Compound	Space group	System	Method	Result
Ti4AlSiC2	Pm	at 5 GPa	DFT-PBEsol	lattice parameter a 4.680 Å; unit cell dimension b 2.978 Å; c-axis length 7.346 Å; mass density 4.422 g/cc; nearest-neighbor distance averaged over all atoms 2.147 Å; min. C–1NN distance 2.029 Å
tungsten rhenium selenide WReSe4	No. 11	-	PBE+D3(BJ)	cell volume per atom 20.2 Å^3/atom
hafnium titanium carbide HfTi2C3	No. 12	uniaxially strained by +2% along [100]	DFT-PBE	largest Ti–ligand distance in the first coordination shell 2.244 Å; average transverse strain -0.423 %
InAuSb2	R3m	-	PET-OMat-S (machine-learned potential)	lowest optical phonon frequency at Γ (imaginary shown as negative) 26.79 1/cm
calcium mercury bromide CaHgBr3	No. 161	-	PET-MAD-S 1.6 (machine-learned potential)	cell volume per atom 33.1 Å^3/atom
NbZrSi2O8	I-4m2	+1.5% biaxial strain in the (110) plane	DFT-PBE	theoretical bandgap energy 0.00 eV
MnPtNi2	Pmm2	-	SevenNet-0 (machine-learned potential)	incompressibility 170 GPa
Mg-Ag compound MgAg2	No. 227	-	DFT-PBEsol	Poisson's ratio (Voigt–Reuss–Hill average) 0.342; longitudinal acoustic velocity (polycrystalline average) 4.192 km s⁻¹; transverse sound velocity vt of the polycrystalline aggregate 2.053 km s⁻¹; elastic Debye temperature θD 258.3 K